CaO9Zr4 [C2/m] by r2SCAN -> C11 192 GPa, C12 109 GPa, C13 149 GPa, C22 268 GPa, C23 110 GPa, C33 225 GPa
F6FeNb [P-1] by r2SCAN+U -> C11 26.0 GPa, C12 -5.7 GPa, C13 14.8 GPa, C22 32.0 GPa, C23 20.5 GPa, C33 63.9 GPa
C20H30Cl2O2P2Pt [P-1] by r2SCAN+rVV10 -> C45 1.2 GPa, C46 1.0 GPa, C56 1.2 GPa
Fe4MgNb [F-43m] by r2SCAN -> C11 238 GPa, C12 96.8 GPa, C44 102 GPa
CrMnN4Sr2 [Pmmn] by r2SCAN (remark: elastically unstable) -> C11 210 GPa, C12 45.5 GPa, C13 53.1 GPa, C22 195 GPa, C23 79.8 GPa, C33 188 GPa
Y3Ni2B2N3 [I4/mmm] by r2SCAN -> C11 314 GPa, C12 144 GPa, C13 97.8 GPa, C33 390 GPa, C44 111 GPa, C66 151 GPa
Cu2GeLi [Fm-3m] by r2SCAN -> C11 123 GPa, C12 92.6 GPa, C44 88.5 GPa
Cs2Fe2K4O5 [C2/m] by r2SCAN+U -> C46 8.9 GPa